[DD-RSH-CAM] zircon-type ZrSiO4, Cd_Zr (remark: this charge state isn't settled): distance from the Cd atom to its nearest neighbour, O (charge +2) = 2.05 Å, displacement of the Cd atom from the lattice site (charge +2) = 0.40 Å, distance from the Cd atom to its nearest neighbour, O (charge 0) = 2.16 Å, displacement of the Cd atom from the lattice site (charge 0) = 0.25 Å, distance from the Cd atom to its nearest neighbour, O (charge -1) = 2.21 Å, displacement of the Cd atom from the lattice site (charge -1) = 0.08 Å